r²SCAN predicts that Pd₃Pt₂Cu₄ (space group C2/m, No. 12) has a mean Bader basin volume (Pd) of 14.8 Å³, a mean Bader basin volume (Pt) of 17.4 Å³ and a mean Bader basin volume (Cu) of 10.7 Å³.

r²SCAN predicts that Y₄Ru₃Pt (space group P4/mmm, No. 123) has a mean Bader basin volume (Y) of 14.3 Å³, a mean Bader basin volume (Ru) of 24.9 Å³ and a mean Bader basin volume (Pt) of 27.1 Å³.

r²SCAN predicts that CaIr₂GaAs (space group P4/nmm, No. 129) has a mean Bader basin volume (Ca) of 12.8 Å³, a mean Bader basin volume (Ir) of 22.7 Å³, a mean Bader basin volume (Ga) of 13.8 Å³ and a mean Bader basin volume (As) of 16.8 Å³.

r²SCAN predicts that Sc₅ZnIn₄ (space group P4/mmm, No. 123) has a mean Bader basin volume (Sc) of 13.5 Å³, a mean Bader basin volume (Zn) of 24.1 Å³ and a mean Bader basin volume (In) of 31.0 Å³.

r²SCAN+rVV10 gives C16H24Cl6N2Pt (space group P-1) a mean Bader basin volume (N) of 13.2 Å³, a mean Bader basin volume (H) of 6.1 Å³, a mean Bader basin volume (Pt) of 14.2 Å³, a mean Bader basin volume (C) of 10.1 Å³ and a mean Bader basin volume (Cl) of 29.2 Å³.

r²SCAN gives CrZn₅ (space group Cmmm, No. 65) a mean Bader basin volume (Cr) of 12.7 Å³ and a mean Bader basin volume (Zn) of 14.5 Å³.

r²SCAN gives CuBeGaSe₃ (space group Cm, No. 8) a mean Bader basin volume (Cu) of 15.0 Å³, a mean Bader basin volume (Be) of 2.5 Å³, a mean Bader basin volume (Ga) of 14.4 Å³ and a mean Bader basin volume (Se) of 29.7 Å³.

r²SCAN+rVV10 gives BaAuF (space group Cmcm, No. 63) a mean Bader basin volume (Ba) of 24.5 Å³, a mean Bader basin volume (Au) of 32.7 Å³ and a mean Bader basin volume (F) of 14.5 Å³.

r²SCAN predicts that PtCuAu (space group I4mm) has a mean Bader basin volume (Pt) of 17.0 Å³, a mean Bader basin volume (Cu) of 10.3 Å³ and a mean Bader basin volume (Au) of 16.9 Å³.

r²SCAN predicts that MgIr2Zn6 (space group R-3m) has a mean Bader basin volume (Mg) of 5.3 Å³, a mean Bader basin volume (Ir) of 21.2 Å³ and a mean Bader basin volume (Zn) of 13.0 Å³.

r²SCAN+rVV10 predicts that Pb₆Se₅S (space group C2/m, No. 12) has a mean Bader basin volume (Pb) of 25.5 Å³, a mean Bader basin volume (Se) of 32.0 Å³ and a mean Bader basin volume (S) of 28.9 Å³.

r²SCAN gives NpMoC₂ (space group Pnma, No. 62) a mean Bader basin volume (Np) of 16.4 Å³, a mean Bader basin volume (Mo) of 12.5 Å³ and a mean Bader basin volume (C) of 11.2 Å³.

r²SCAN predicts that MgRuAl (space group I4mm, No. 107) has a mean Bader basin volume (Mg) of 5.6 Å³, a mean Bader basin volume (Ru) of 29.8 Å³ and a mean Bader basin volume (Al) of 10.7 Å³.

r²SCAN gives MnIn₂Ti₂S₆ (space group C2/m, No. 12) a mean Bader basin volume (Mn) of 11.0 Å³, a mean Bader basin volume (In) of 25.0 Å³, a mean Bader basin volume (Ti) of 9.1 Å³ and a mean Bader basin volume (S) of 25.9 Å³.

r²SCAN gives Ba₄Nb₂TcO₁₂ (space group R3m, No. 160) a mean Bader basin volume (Ba) of 21.6 Å³, a mean Bader basin volume (Nb) of 9.1 Å³, a mean Bader basin volume (Tc) of 9.3 Å³ and a mean Bader basin volume (O) of 13.0 Å³.

r²SCAN gives MnRhAs₂ (space group Pmn2₁, No. 31) a mean Bader basin volume (Mn) of 11.0 Å³, a mean Bader basin volume (Rh) of 16.4 Å³ and a mean Bader basin volume (As) of 18.8 Å³.

r²SCAN predicts that Bi₆ZrO₈(PO₄)₂ (space group C2, No. 5) has a mean Bader basin volume (Bi) of 18.9 Å³, a mean Bader basin volume (Zr) of 10.1 Å³, a mean Bader basin volume (P) of 2.9 Å³ and a mean Bader basin volume (O) of 14.3 Å³.

r²SCAN predicts that La₆Au₂Zn (space group Immm, No. 71) has a mean Bader basin volume (La) of 30.3 Å³, a mean Bader basin volume (Au) of 31.9 Å³ and a mean Bader basin volume (Zn) of 33.9 Å³.

r²SCAN gives Zr5NbC6 (space group C2/m) a mean Bader basin volume (Zr) of 11.4 Å³, a mean Bader basin volume (Nb) of 11.5 Å³ and a mean Bader basin volume (C) of 14.0 Å³.

r²SCAN+rVV10 gives Rb₅SiAs₃ (space group Pnma, No. 62) a mean Bader basin volume (Rb) of 29.4 Å³, a mean Bader basin volume (Si) of 17.8 Å³ and a mean Bader basin volume (As) of 46.4 Å³.

r²SCAN gives SmRu4B4 (space group I41/acd) a mean Bader basin volume (Sm) of 15.4 Å³, a mean Bader basin volume (Ru) of 14.6 Å³ and a mean Bader basin volume (B) of 7.9 Å³.

r²SCAN predicts that Ac₅Am (space group Cmmm, No. 65) has a mean Bader basin volume (Ac) of 45.2 Å³ and a mean Bader basin volume (Am) of 41.5 Å³.

r²SCAN+rVV10 gives Hf3TeCl7 (space group Cm) a mean Bader basin volume (Hf) of 13.8 Å³, a mean Bader basin volume (Te) of 41.7 Å³ and a mean Bader basin volume (Cl) of 29.2 Å³.

r²SCAN gives Ba3Zn2Ga9 (space group Immm) a mean Bader basin volume (Ba) of 25.4 Å³, a mean Bader basin volume (Zn) of 20.2 Å³ and a mean Bader basin volume (Ga) of 22.4 Å³.